Simulation summary

Crystal & Space group & System & Method & Remark & γ_surf [J/m²] \\
\hline
BaPdZn2 & R3m & (11-20) surface, 8.8 Å film & r2SCAN+SOC & doubtful: it includes the strain energy of another functional's geometry & 0.76 \\
(001)-oriented Au5Cu4 surface & I4/mmm & film thickness 7.3 Å & HSE06 hybrid DFT & doubtful: it includes the strain energy of another functional's geometry & 1.12 \\